Computed values

Task: estimate the r²SCAN+rVV10 result for a polar Pca2_1 Hf₀.₅Zr₀.₅O₂(001) slab between the O faces of two RuO₂(100) electrodes shorted together (8 cation planes thick, ordered alloy, rutile RuO2 strained to fit the film, abrupt single-domain model, polarization counted from cubic fluorite, with 1/2 O added and 1/2 H added for each outermost cation at its top interface, polarized away from the top interface, at the interface that the polarization points away from) (remark: not checked against measurements; the film became distorted at an interface; the film reconstructed here).
Answer: areal density of O-H bonds 3.8 per nm², shortest length of O-H bonds 0.98 Å and mean length of O-H bonds 0.99 Å